HSE06 predicts that orthorhombic Ag3 Ca1 Si2 in Cmmm, No. 65 has a volume of 19.0 Å³ per atom. r²SCAN+D3(BJ) predicts that orthorhombic In2 Mo1 O8 Te1 in Cmmm, No. 65 has a volume of 12.2 Å³ per atom.